First-principles data

r2SCAN on r2SCAN+rVV10 geometries run on pristine (0001) facet of β-phase Si₃N₄, C atom (bonded to H, N and 2 C; one of 2 alike) of intact adsorbed SiH3(NiPr2), adsorbed at a surface density of 0.67 × 10¹⁴ per cm² (remark: the surface is metastable, as it has a lower form; at best metastable, as a reacted form is lower) finished: Bader charge on C in the ground state = 0.41 e, net Bader charge of the core-ionized carbon atom, core-hole charge included = -0.71 e, Bader electrons gained by the adsorbate upon core-hole creation (overestimates the charge transfer) = 0.17
r2SCAN on r2SCAN+rVV10 geometries run on silanol-terminated SiO₂ (α-cristobalite, (101) face) with 4.9 single ≡Si–OH sites per nm², C atom (in a molecule with no bond to the surface; bonded to 3 H and C; one of 3 alike) of intact adsorbed Sb(OEt)3, adsorbed at a surface density of 0.61 × 10¹⁴ per cm² finished: Bader charge on C in the ground state = 0.06 e, highest minus lowest initial-state C 1s core-level shift (CLS) among like atoms = 0.17 eV
r²SCAN run on baddeleyite-type HfO₂, C dopant on an O site complexed with a La dopant on a Hf site (C_{O}–La_{Hf}), charge -1, on the O site with 4 Hf at 2.14 to 2.25 Å, atom: C with 1 O at 1.58 Å, 3 Hf at 2.09 to 2.34 Å and 1 La at 2.45 Å, part of the defect finished: ground-state Bader charge of C = -1.04 e
r2SCAN on r2SCAN+rVV10 geometries run on adsorbate-free W (110) facet, C atom (bonded to 2 H, C and Zn, and to W of the surface) of intact adsorbed ZnEt2, adsorbed at a surface density of 0.88 × 10¹⁴ per cm² (remark: at best metastable, as a reacted form is lower) finished: Bader charge on C in the ground state = -0.39 e, net Bader charge of the core-ionized carbon atom, core-hole charge included = -1.17 e, Bader electrons gained by the adsorbate upon core-hole creation (overestimates the charge transfer) = 0.63